Simulation summary

1. L12 ZrPt3 (1 1 1) surface, outermost layer ZrPt3, subsurface ZrPt3: r2SCAN azimuthally averaged tensile surface stress 3.7 N/m
2. aluminium arsenide (AlAs), beryllium–silicon complex (Be_Al–Si_Al): r2SCAN complex binding energy (Be_Al′ + Si_Al• ⇌ (Be_Al–Si_Al)×, positive = bound) 0.36 eV
3. 6H-barium ruthenium trioxide (0001) surface, outermost layer a half-occupied layer of Ru, subsurface 3 O: r2SCAN m_loc of the uppermost Ru sites 0.60 μ_B
4. rhombohedral Ba2SrTeO6 (01-12) surface (space group R-3), outermost layer 2 O, subsurface SrTe, from the bulk band edges: r2SCAN CBM depth below vacuum 0.95 eV
5. 15R-carborundum (space group R3m), nickel at the silicon position (Ni_Si), on the 3a site, fractional coordinates 0, 0, 0: r2SCAN with HSE06 band edges PL FWHM (300 K, electron capture, initial charge 0) 0.37 eV
6. Ga0.754In0.246P (space group F-43m), random mixed crystal: HSE06 L-point conduction-band edge relative to the valence-band top 2.40 eV, conduction band edge near k = (0.39, 0.39, 0.39) relative to the VBM 2.46 eV
7. hexagonal trivanadium tetrasulfide (V3S4) (space group P6_3/m), (11-20) surface, outermost layer a half-occupied layer of S, subsurface V: r2SCAN surface energy 0.63 J/m2
8. orthorhombic ScNiB4 (1 0 0) surface (space group Pbam), outermost layer B, subsurface ScNiB2: r2SCAN work function Φ 4.80 eV